DFT results

compound & case & functional & remark & result \\
\hline
SiClN(CH3)2(a) → N(CH3)2(a) + SiCl(a) at the Si-terminated MoSi2(112) surface, tetragonal polymorph & - & optB88-vdW//rev-vdW-DF2 & not checked against measurements; the surface itself rearranges & energy of reaction with all species adsorbed separately 0.09 eV \\
Ru(CH3CH)* → Ru* + CH3CH* on the Ru(10-15) surface & - & optB88-vdW//rev-vdW-DF2 & this method puts whole depositions too far uphill & energy of reaction with all species adsorbed separately 0.05 eV \\
Mo(110) with a terrace Cl coverage of 0.9 nm⁻² & etch step *MoOCl3 + *Cl → MoOCl4(g) (the Mo is an adatom, and takes Cl from the terrace), cell area 1.12 nm² & r2SCAN+rVV10 & not checked against measurements & reaction energy to the separated products 7.84 eV; reaction energy, final state the adsorbed product in its most stable form found 1.05 eV; product desorption energy from the most stable adsorption geometry found 6.79 eV \\
amorphous SiO2 surface bearing 4.1 OH groups per nm² & reaction O-H* + AsH3 → O-AsH2* + H2, supercell area of 1.45 nm² & HSE06-D3(BJ)//r2SCAN+rVV10 & not checked against measurements; one patch of a glass that a learned potential made; the slab has a lower form & E(adsorbed products) − E(separated reactants) 0.20 eV; reaction energy from the separated reactants to the separated products 0.31 eV; by-product desorption energy 0.11 eV \\
amorphous HfO2 surface bearing 6.7 OH groups per nm² & reaction O-H* + Ru(PhEt)(Et-chd) → O-Ru(Et-chd)(PhEt·H)* (Ru(PhEt)(Et-chd) = (1-ethyl-1,4-cyclohexadiene)(ethylbenzene)ruthenium), supercell area of 1.19 nm² & HSE06-D3(BJ)//r2SCAN+rVV10 & not checked against measurements; one patch of a glass that a learned potential made & reaction energy before product desorption, relative to the separated reactants, with the surface annealed -0.55 eV \\
reaction Ir(MeCp)(chd)* → Ir(MeCp)* + chd* on Ir(111) & chd: 1,3-cyclohexadiene & r2SCAN+rVV10//rev-vdW-DF2 & this method puts whole depositions too far uphill & energy of reaction with all species adsorbed separately -3.40 eV \\
Si(100)-(2×1) surface with every surface dimer terminated by one H per atom & etch step (*Si)2SiCl2 → the surface without it + SiCl2(g) (SiCl2 leaving; once the site has reacted with 1 HCl), cell area 1.18 nm² & RPBE//r2SCAN+rVV10 & r2SCAN+rVV10 missed its lab check on desorption & reaction energy to the separated products 1.98 eV; E_des of the gaseous product -0.14 eV \\
the reaction Al(Me-amd)* → Al* + Me-amd* on Rh(111) & Me-amd: N,N'-dimethylacetamidinate & r2SCAN+rVV10//rev-vdW-DF2 & this method puts whole depositions too far uphill; the slab's lower magnetic state isn't used & energy of reaction with all species adsorbed separately 0.47 eV \\